Simulation summary

β-Ga<sub>2</sub>O<sub>3</sub> (C2/m, no. 12), K<sub>Ga</sub>, charge +1, spin 3/2, on the Ga site with 4 O at a mean 1.84 Å, about C1 symmetry, nucleus: K with 6 O at 2.22 to 3.22 Å, part of the defect, 2.22 Å from the atom with the most spin; HSE (remark: a lower, rearranged state exists; the isotropic part lacks core polarization); ³⁹K hyperfine tensor eigenvalue smallest in magnitude 6.55 MHz; ³⁹K A<sub>yy</sub> (principal hyperfine value intermediate in magnitude) 7.71 MHz; ³⁹K hyperfine tensor eigenvalue largest in magnitude 13.3 MHz